Simulation summary

O vacancy in the vicinity of the a-SiO2/a-HfO2 interface, 2.7 Å into the amorphous HfO2 from interface 1, total charge 0, reaction: the O vacancy + H2 → 2 H on its cations | HISS (remark: one path at one site in one model; an end point may not be fully relaxed; more than one step, with one saddle converged; not checked against measurements) | forward activation energy 0.22 eV
amorphous In-Zn oxide (In:Zn = 5:1), O atom (bonded to 4 In at 2.11 to 2.34 Å), defect-free, quenched sample 1 | r2SCAN with semicore states (remark: such values missed their lab check; a learned potential made the glass) | oxygen-17 quadrupolar coupling C_Q 2.70 MHz
CoSi (P213), free-standing 0.66 nm thick (100) film, 12 atomic layers, both faces Co/Si-terminated and cut 0.87 Å above the next Co/Si layer | r²SCAN (remark: magnetic here, unlike the bulk, perhaps spuriously; functionals differ widely on its moments) | Fermi-level DOS per atom 0.375 states/(eV atom)
interstitial molecular O2 in amorphous In-Ga-Zn-O with In:Ga:Zn of 1:3:6, at a site beside a void where it rests at charge 0 as a triplet O2 molecule, with O bonded to no metal, and O bonded to no metal, Fermi level at the conduction band minimum, against O2 gas | HSE06 (remark: a learned potential made the glass; not checked against measurements, and a related check on crystals missed; without dispersion; one site in one model) | formation energy in charge state 0 1.01 eV